Computed values

r2SCAN run on Ag-Cu-Al compound Ag4CuAl3 [P2/m], (110) face, t_film = 4.9 Å finished: density of states within about 0.2 eV of the Fermi level = 0.321 states/eV per atom
vdW-DF run on Ti4Ru [R-3m], (11-20) surface, 8.8 Å film finished: density of states within about 0.2 eV of the Fermi level = 1.317 states/eV per atom
r2SCAN run on Mg-Rh-Au compound Mg8Rh2Au [C2/m], (001) face, t_film = 6.2 Å finished: density of states within about 0.2 eV of the Fermi level = 0.449 states/eV per atom
LDA run on Pr-Cd compound PrCd2 [P6/mmm] finished: density of states within about 0.2 eV of the Fermi level = 1.808 states/eV per atom, mean Fermi velocity = 1.238 10⁵ m/s, spin polarisation near the Fermi level = 77.89 %, largest spin moment on one atom = 2.831 μB